When YPt₃P (space group P4mm, no. 99) is calculated with r2SCAN meta-GGA, the N(EF) is 0.40 per eV per atom.
When Eu₄Ir (space group I4₁/amd, no. 141) is calculated with r2SCAN meta-GGA, the N(EF) is 0.90 per eV per atom.
We ran r2SCAN meta-GGA on Sc₂MgZr (space group R3m, no. 160) and found that its N(EF) is 0.83 per eV per atom.
We ran r2SCAN meta-GGA on Ti₄PN₂ (space group Cmcm, no. 63) and found that its N(EF) is 0.60 per eV per atom.
When AgBi2IrO8 (space group Cmmm) is calculated with r2SCAN meta-GGA, the N(EF) is 0.14 per eV per atom.
When CaAu₂In₄ (space group Cmmm, no. 65) is calculated with r2SCAN meta-GGA, the N(EF) is 0.29 per eV per atom.
When Ca3Au8Ge3 (space group C2/m) is calculated with r2SCAN meta-GGA, the N(EF) is 0.36 per eV per atom.
When Sc6CoAg2 (space group Amm2) is calculated with r2SCAN meta-GGA, the N(EF) is 0.96 per eV per atom.
When YAmN₂ (space group R3̄m, no. 166) is calculated with r2SCAN meta-GGA, the N(EF) is 0.49 per eV per atom.
We ran r2SCAN meta-GGA on La₄Pt₃Au₅ (space group Pm, no. 6) and found that its N(EF) is 0.44 per eV per atom.
We ran r2SCAN meta-GGA on ordered CaPt₂Ga₀.₅Al₁.₅ (space group P4̄m2, no. 115) and found that its N(EF) is 0.52 per eV per atom.
We ran r2SCAN meta-GGA on La₈Mg₂Zn (space group C2/m, no. 12) and found that its N(EF) is 1.02 per eV per atom.
When Ta₂V₄Zn₃N₃ (space group C2/c, no. 15) is calculated with r2SCAN meta-GGA, the N(EF) is 0.46 per eV per atom.
When Li5Mg7 (space group C2/m) is calculated with r2SCAN meta-GGA, the N(EF) is 0.33 per eV per atom.
We ran r²SCAN+rVV10 on Na₂CeHfSe₄ (space group P2/m, no. 10) and found that its N(EF) is 0.42 per eV per atom.
When Ta₂AlB (space group P6₃/mmc, no. 194) is calculated with r2SCAN meta-GGA, the N(EF) is 0.24 per eV per atom.